DFT results

O-deficient site (V_O) with added S close to the a-HfO2/a-In2O3 interface, depth in a-HfO2 = 5.4 Å, relative to interface 1; HISS (remark: one site in one model; a metastable level in HSE06; the defect moves or rebonds away from this site; a nearby site is lower; a lower state of another sort isn't counted; includes a wider rearrangement of the stack; an unsure charge correction; its depth differs with its charge; the same calculation in HSE06 missed its lab check); transition level above valence band of amorphous In2O3 (+5/+4) 1.46 eV